Computed values

DFT (r2SCAN) predicts that the amorphous Ta<sub>0.9</sub>Sc<sub>0.1</sub>O<sub>2.4</sub>/1L-WS<sub>2</sub> interface (remark: a learned potential made the glass; this method failed its lab check) has a mass density of the insulator of 6.589 g/cm^3 and a high-frequency dielectric constant of the insulator of 3.896.

DFT (r2SCAN) gives the amorphous HfO<sub>2</sub>/4H-SiC interface (remark: a learned potential made the glass) a mass density of the insulator of 8.912 g/cm^3 and a high-frequency dielectric constant of the insulator of 4.128.

DFT (r2SCAN) predicts that the amorphous Be<sub>2</sub>Y<sub>2</sub>O<sub>5</sub>/1L-MoS<sub>2</sub> interface (remark: a learned potential made the glass; this method failed its lab check) has a mass density of the insulator of 4.353 g/cm^3 and a high-frequency dielectric constant of the insulator of 3.491.

DFT (r2SCAN) gives the amorphous Ga<sub>0.7</sub>Hf<sub>0.3</sub>O<sub>1.65</sub>/GaN interface (remark: a learned potential made the glass) a mass density of the insulator of 6.268 g/cm^3 and a high-frequency dielectric constant of the insulator of 3.545.

DFT (r2SCAN) gives the amorphous B<sub>0.7</sub>Sr<sub>0.3</sub>O<sub>1.35</sub>/4H-SiC interface (remark: a learned potential made the glass) a mass density of the insulator of 2.665 g/cm^3 and a high-frequency dielectric constant of the insulator of 2.302.

DFT (r2SCAN) predicts that the amorphous Y<sub>0.8</sub>Ca<sub>0.2</sub>O<sub>1.4</sub>/GaN interface (remark: a learned potential made the glass) has a mass density of the insulator of 4.429 g/cm^3 and a high-frequency dielectric constant of the insulator of 3.618.

DFT (r2SCAN) predicts that the amorphous Mg<sub>0.9</sub>Ge<sub>0.1</sub>O<sub>0.67</sub>N<sub>0.29</sub>/Si interface (remark: a learned potential made the glass; this method failed its lab check) has a mass density of the insulator of 3.071 g/cm^3 and a high-frequency dielectric constant of the insulator of 3.488.

DFT (r2SCAN) predicts that the amorphous Sr<sub>0.7</sub>La<sub>0.3</sub>O<sub>0.7</sub>N<sub>0.3</sub>/1L-WS<sub>2</sub> interface (remark: a learned potential made the glass; this method failed its lab check) has a mass density of the insulator of 4.648 g/cm^3 and a high-frequency dielectric constant of the insulator of 4.417.